## Co5Rh4Ru (space group P4/mmm)
r²SCAN results
ΔH_f: 0.0 eV/atom

## La2ZnGe (space group Fm-3m)
HSE results
ΔH_f: -0.6 eV/atom

## InAl3P2Sb2 (space group Cm)
GGA-PBEsol results
CBM effective mass: 0.23 m₀

## Sn2SrCs2S4 (space group C2/m)
DFT-LDA results
remark: doubtful: it includes the strain energy of another functional's geometry
ΔH_f: -1.2 eV/atom

## Li2CaZnSb2 (space group P-4m2)
DSH results
calculated minimum vertical band gap: 1.271 eV

## Ti2NbC2N (space group Amm2)
HSE results
lowest zone-center optical phonon frequency (negative if imaginary): -58.68 cm⁻¹

## SnNi2V (space group Fm-3m), same cell size and shape as NbNi2Sn
r²SCAN results
lowest zone-center optical phonon frequency (negative if imaginary): 46.40 cm⁻¹

## In5P3SO2 (space group Pmm2)
r²SCAN results
mass per unit volume: 4.485 g/cm^3
average nearest-neighbor distance: 2.288 Å
unit-cell parameter a: 3.905 Å
b: 12.29 Å
unit-cell edge length c: 5.642 Å
mean bond length at the P site for 4-fold coordination: 2.525 Å